Computed values

- a-InGaZnO₄ cooled at a rate of 270 × 10¹² K/s, In atom (bonded to 6 O at 2.15 to 2.27 Å), defect-free, quenched sample 4: r²SCAN (remark: such values missed their lab check, which had only other elements; a learned potential made the glass) ¹¹⁵In quadrupole coupling C_Q (eQV_zz/h) 153 MHz, EFG tensor asymmetry 0.77